{"formula": "Mg4PdZn2", "sg": "R-3m", "xc": "r²SCAN", "wavelength of the reflectance dip [nm]": 670, "reflectance at the dip [%]": 64}
{"formula": "Nb-Cu-Zn compound Nb2CuZn", "sg": "P4/mmm", "xc": "r²SCAN", "wavelength of the reflectance dip [nm]": 550, "reflectance at the dip [%]": 49}
{"formula": "Mg-Pt-Al compound Mg2PtAl6", "sg": "P-3m1", "xc": "r²SCAN", "wavelength of the reflectance dip [nm]": 490, "reflectance at the dip [%]": 66}
{"formula": "Ti4SiC2Sb", "sg": "P-6m2", "xc": "r²SCAN", "wavelength of the reflectance dip [nm]": 430, "reflectance at the dip [%]": 40}
{"formula": "SrLa3Ru", "sg": "Pm-3m", "xc": "r²SCAN", "wavelength of the reflectance dip [nm]": 650, "reflectance at the dip [%]": 46}
{"formula": "YSc3Rh2", "sg": "Pmc21", "xc": "r²SCAN", "wavelength of the reflectance dip [nm]": 560, "reflectance at the dip [%]": 45}
{"formula": "Co-Cu-Ga compound Co3Cu2Ga8", "sg": "Cmmm", "xc": "r²SCAN", "wavelength of the reflectance dip [nm]": 630, "reflectance at the dip [%]": 48}
{"formula": "Er-Ni-Ga compound Er4NiGa12", "sg": "Im-3m", "xc": "r²SCAN", "wavelength of the reflectance dip [nm]": 700, "reflectance at the dip [%]": 63}